Simulation summary

hydroxylated α-cristobalite SiO2(101) with 4.9 single silanols per nm², reaction O-VOCl2* + H2O + H2O → O-VOCl(OH)* + HCl + H2O (co-reactant's ligand exchange; following O-H* + VOCl3 → O-VOCl2* + HCl; the grafted V is bonded to one O of the surface), 1.63 nm² simulation cell; ωB97M-V//r²SCAN+rVV10 (remark: not checked against measurements); co-adsorption energy of both molecules before reaction (negative if bound): -1.15 eV; reaction energy (from the separated reactants to the separated products): 0.09 eV; reaction energy (from the separated reactants to the adsorbed products, before desorption): -0.55 eV; desorption energy of both gaseous products: 0.65 eV